r2SCAN+rVV10 run on Nb2O5 glass, reaction Nb-O + CH3OH → Nb-OCH3 + H-O of one molecule with one Nb-O bond, state: product, site: one 3.39 Å bond selected for low TS energy, attacked Nb neighbours: 5 O, leaving O neighbours: 2 Nb, angles to the bond at O: 113°, 134° (remark: a learned potential made the glass; other bonds change too; the attacked bond doesn't fully break) finished: interatomic distance from the attacked Nb center to the leaving-group O = 3.49 angstrom, interatomic distance from the attacked Nb center to the O of the reacting molecule = 2.07 angstrom, distance between the O of the molecule and the transferred H = 2.99 angstrom, O(leaving)–H(transferred) distance = 0.98 angstrom